First-principles data

Crystal & Space group & experimental value & Method & Superconducting transition temperature from anisotropic Eliashberg theory [K] \\
\hline
Be2CoCu2 & I4/mmm, No. 139 & - & anisotropic Eliashberg theory in PBEsol & 0.0 \\
C15 Pt2Y & - & superconducting temperature 1.57 K (C15) & anisotropic Eliashberg theory in PBEsol & 1.4 \\
InLi2Pd & F-43m, No. 216 & - & anisotropic Eliashberg theory in PBEsol & 0.1 \\
half-Heusler CuMgSn & - & - & anisotropic Eliashberg theory in PBEsol & 0.0 \\
cubic antiperovskite AlLa3N & - & - & anisotropic Eliashberg theory in PBEsol & 0.3 \\
Au2Si2Sr & P4/nmm, No. 129 & - & anisotropic Eliashberg theory in PBEsol & 0.8 \\
GeNbSb & P4/nmm, No. 129 & - & anisotropic Eliashberg theory in PBEsol & 0.0 \\
CNTi2 & I41/amd, No. 141 & - & anisotropic Eliashberg theory in PBEsol & 0.9 \\